transition-state theory on rev-vdW-DF2//r2SCAN+rVV10 run on hydroxylated (101) face of α-cristobalite (SiO2) bearing 4.9 Q³ silanols per nm², etch step (*O)SiF(CH3)2 + HF(g) + H2O(g) → *OH + H2O(g) + SiF2(CH3)2(g) (HF breaking the last Si-O back bond, with H2O as the proton's relay), in-plane cell area of 1.63 nm² (remark: r2SCAN+rVV10 missed its lab check on barriers; the products lie above the transition state) finished: log10 of the rate constant of crossing the barrier in s⁻¹ (from the adsorbed state, 25 °C) = -1.7, log10 of the rate constant of crossing the barrier in s⁻¹ (from the adsorbed state, 250 °C) = 4.1, log10 of the rate constant of crossing the barrier in s⁻¹ (from the adsorbed state, 600 °C) = 7.2